calcium borohydride diammoniate in Pbcn, No. 60 by r²SCAN and r²SCAN+rVV10 → static relative permittivity 4.8
SrPuO4 (strontium plutonium oxide) in C2/m, No. 12 by r²SCAN and HSE06 → wavenumber of the most intense infrared band 312 cm-1, intensity of the strongest infrared line 1924 km/mol, total infrared absorption intensity 4784 km/mol, highest longitudinal-optic (LO) polar mode frequency 742 cm-1
LaZnSbO in P4/nmm, No. 129 by r²SCAN + SOC (remark: The undoped crystal's own electrons and holes change the coefficient by 10 μV/K or more up to 10¹⁹ per cm³ at 300 K, up to 10²⁰ at 600 K and up to 10²⁰ at 900 K, and the second set's often at heavier doping and lower temperature too. Those values, of which some even have their sign reversed, hang on the gap, and on giving electrons and holes the same relaxation time. r2SCAN can close a real gap. HSE06 gives these bands a gap of 0.36 eV) → intrinsic electron or hole concentration at room temperature 4.8e+18 per cm³, intrinsic electron or hole concentration at 600 K 1.6e+19 per cm³, intrinsic electron or hole concentration at 900 K 3.4e+19 per cm³
PrBi2O4I in P4/mmm, No. 123, electrons in the conduction band by HSE → Seebeck coefficient at 900 K and a carrier concentration of 1e+18 cm⁻³ -469 μV K⁻¹, Seebeck coefficient at 900 K and a carrier concentration of 1e+19 cm⁻³ -275 μV K⁻¹, Seebeck coefficient at 900 K and a carrier concentration of 1e+20 cm⁻³ -110 μV K⁻¹
BiInTe in Pnma, electrons by r²SCAN + SOC (remark: The undoped crystal's own electrons and holes change the coefficient by 10 μV/K or more up to 10¹⁹ per cm³ at 600 K and up to 10¹⁹ at 900 K, and the second set's often at heavier doping and lower temperature too. Those values hang on the gap, and on giving electrons and holes the same relaxation time. r2SCAN usually makes a gap too narrow. HSE06 gives these bands a gap of 0.37 eV) → max. power factor/τ (T = 300 K) 7.2 ×10¹⁰ W/(m K² s), max. power factor/τ (T = 600 K) 24 ×10¹⁰ W/(m K² s), max. power factor/τ (T = 900 K) 43 ×10¹⁰ W/(m K² s)
BaSn2S3 (barium tin sulfide) in P21/m, No. 11 by r²SCAN and r²SCAN+rVV10 → static relative permittivity 20.7
LuCuO2 (lutetium copper oxide) in R-3m, No. 166, holes by r²SCAN + SOC → Seebeck coefficient at 900 K and a carrier concentration of 1e+18 cm⁻³ 876 μV K⁻¹, Seebeck coefficient at 900 K and a carrier concentration of 1e+19 cm⁻³ 678 μV K⁻¹, Seebeck coefficient at 900 K and a carrier concentration of 1e+20 cm⁻³ 480 μV K⁻¹, Seebeck coefficient at 900 K and a carrier concentration of 1e+21 cm⁻³ 281 μV K⁻¹
SrYAgTe2S in Cmcm by r²SCAN+rVV10 → maximum phonon frequency 270 cm-1, highest LO phonon frequency at Γ 264 cm-1, ⟨ω_ph⟩ 121 cm-1, first-moment Debye temperature 232 K, maximum phonon gap 0 cm-1, zero-point energy 22.5 meV per atom
intermetallic NbAu2 in P6/mmm, No. 191, 300 K by r²SCAN (remark: These force constants put the top of the spectrum at 198 cm⁻¹, where frozen waves give 189, so the fit is doubtful) → phonon frequency at which cumulative κ_lat reaches 50% of the total 85 cm-1, phonon frequency at which cumulative κ_lat reaches 90% of the total 151 cm-1
MgHgSi2P4 in I-4 by r²SCAN → Fröhlich coupling constant α for electrons 0.270, polaron binding energy for electrons 10 meV, polaron-renormalized electron effective mass 0.31 mₑ, effective longitudinal optical phonon frequency 37 meV
Ca2Pt3Si (calcium platinum silicide) in R-3m, No. 166 by r²SCAN → phonon energy at 50% accumulation of the 77 K electrical resistivity 10 meV
BaMg2P2 (barium magnesium phosphide) in P-3m1, No. 164, 300 K by r²SCAN+rVV10 → lattice heat conductivity 6.8 W/mK, isotopically pure lattice thermal conductivity 7.0 W/mK, lattice thermal conductivity including grain-boundary scattering (100 nm grains) 4.0 W/mK, phonon thermal diffusivity 4.5 mm²/s, ρc_v 1.51 MJ/(m³ K), heat-capacity-weighted anharmonic linewidth (% of frequency) 1.1
rock-salt CsH in Fm-3m, electrons by r²SCAN + SOC → Seebeck coefficient at 900 K and a carrier concentration of 1e+18 cm⁻³ -660 μV K⁻¹, Seebeck coefficient at 900 K and a carrier concentration of 1e+19 cm⁻³ -462 μV K⁻¹, Seebeck coefficient at 900 K and a carrier concentration of 1e+20 cm⁻³ -268 μV K⁻¹, Seebeck coefficient at 900 K and a carrier concentration of 1e+21 cm⁻³ -103 μV K⁻¹
NdTm3S6 in P21/m by r²SCAN → average frequency weighted by the Nd partial VDOS 112 cm-1, average frequency weighted by the Tm partial VDOS 106 cm-1, average frequency weighted by the S partial VDOS 240 cm-1
Ir2S3 in Pbcn, at 300 K by r²SCAN → lattice contribution to the thermal conductivity parallel to a 22 W/mK, b-axis lattice thermal conductivity 31 W/mK, κ_L along c 30 W/mK
Ba2La2Mn4O11 (barium lanthanum manganese oxide) in Cmmm, No. 65 by r²SCAN+U → ΔE_f -2.82 eV atom⁻¹
SrCaHf2O6 (strontium calcium hafnium oxide) in Imm2, No. 44 by r²SCAN → wavenumber of the most intense infrared band 264 cm-1, intensity of the strongest infrared line 1627 km/mol, total infrared absorption intensity 10966 km/mol, highest longitudinal-optic (LO) polar mode frequency 817 cm-1
lead carbonate bromide in P4/mbm, No. 127 by r²SCAN → one-dimensional rms displacement of Pb atoms at 0 K 0.043 Å, one-dimensional rms displacement of C atoms at 0 K 0.056 Å, one-dimensional rms displacement of O atoms at 0 K 0.069 Å, one-dimensional rms displacement of Br atoms at 0 K 0.055 Å
cinnabar-type mercury(II) telluride, electrons in the conduction band by r²SCAN + SOC (remark: The undoped crystal's own electrons and holes change the coefficient by 10 μV/K or more up to 10¹⁹ per cm³ at 900 K, and the second set's often at heavier doping and lower temperature too. Those values hang on the gap, and on giving electrons and holes the same relaxation time. r2SCAN usually makes a gap too narrow. HSE06 gives these bands a gap of 0.89 eV) → Seebeck coefficient at 600 K and a carrier concentration of 1e+18 cm⁻³ -563 μV K⁻¹, Seebeck coefficient at 600 K and a carrier concentration of 1e+19 cm⁻³ -375 μV K⁻¹, Seebeck coefficient at 600 K and a carrier concentration of 1e+20 cm⁻³ -196 μV K⁻¹, Seebeck coefficient at 600 K and a carrier concentration of 1e+21 cm⁻³ -72 μV K⁻¹
CaCu5-type YFe5 by GGA-PBEsol → current-weighted average electron MFP ⟨ℓ⟩ at room temperature 6.3 nm, transport spin polarization P (majority minus minority) 5 %
ordered Mg0.25Zn0.75Se in P-43m, No. 215, Mg 2p3/2 XPS peak by HSE → binding energy relative to the valence band maximum 49.02 eV
NaAlGe (sodium aluminum germanide) in P4/nmm, No. 129 by HSE06 + SOC → electrical conductivity per relaxation time σ/τ of the undoped material at room temperature 38 ×10¹⁸ per Ω m s, electrical conductivity per relaxation time σ/τ of the undoped material at 600 K 44 ×10¹⁸ per Ω m s, electrical conductivity per relaxation time σ/τ of the undoped material at 900 K 49 ×10¹⁸ per Ω m s
lanthanum gallium oxide in Imma, No. 74 by r²SCAN → calculated bandgap 4.19 eV [experiment: LaGaO3 (orthorhombic perovskite, Pnma): band gap = 4.4 eV]
MgPdTeO6 in P-31c by r²SCAN → Te–O nearest-neighbor distance 1.93 Å, Pd–O nearest-neighbor distance 1.99 Å, Mg–O nearest-neighbor distance 2.15 Å